First-principles data

Calculations on LiRhSiO4 (space group Pnma) with r²SCAN yield a net spin moment of 0.00 Bohr magnetons per atom.

With r2SCAN+rVV10, we obtain for Cs2O (space group I4/m) a net spin moment of 0.00 Bohr magnetons per atom.

With r2SCAN+D4, we obtain for monoclinic ordered GeSe0.75S0.25 (space group Pm) a net spin moment of 0.00 Bohr magnetons per atom.

Calculations on PdSeBr (space group P42/mmc) with r²SCAN yield a net spin moment of 0.00 Bohr magnetons per atom.

With HSE06, we obtain for trigonal Ca7BeV4O12 (space group P3m1) (remark: the magnetic order is undecided) a net spin moment of 0.00 Bohr magnetons per atom.

With r²SCAN, we obtain for triclinic Sr15AcBiCr15O64 (space group P1) a net spin moment of 0.00 Bohr magnetons per atom.

With r²SCAN, we obtain for La3TaS7 (space group P63mc) a net spin moment of 0.00 Bohr magnetons per atom.

Calculations on orthorhombic CuZnAlS3 (space group C2221) with r²SCAN yield a net spin moment of 0.00 Bohr magnetons per atom.

Calculations on triclinic K8Ag8Mg8HfSn7O32 (space group P1) with r2SCAN+rVV10 yield a net spin moment of 0.00 Bohr magnetons per atom.

Calculations on tetragonal Li2SnBr6 (space group P42/mnm) with r²SCAN yield a net spin moment of 0.00 Bohr magnetons per atom.

Calculations on orthorhombic Ni7GeN (space group Pmma) with r²SCAN (remark: the magnetic order is undecided) yield a net spin moment of 0.29 Bohr magnetons per atom.

With r²SCAN, we obtain for tetragonal Mg3In4Ga (space group I4/mmm) a net spin moment of 0.00 Bohr magnetons per atom.